{"formula": "Ti2N", "sg": "No. 136", "case": "S at a vacancy trap on the Ti sublattice, S coordinated by 5 Ti and 4 N", "xc": "r²SCAN", "smallest ħω of the three localized S modes in a rigid host lattice [meV]": 34, "second-lowest of the three local vibrational mode energies of S (host atoms fixed) [meV]": 40, "highest vibrational mode energy ħω of S (host atoms fixed) [meV]": 51}
{"formula": "sapphire (Al2O3)", "case": "scandium at the aluminum position, neutral charge state", "xc": "r2SCAN + T-matrix", "remark": "not checked against measurements", "lowest resonant phonon-scattering frequency, sharp or broad, from the scattering phase shifts [THz]": 7.4}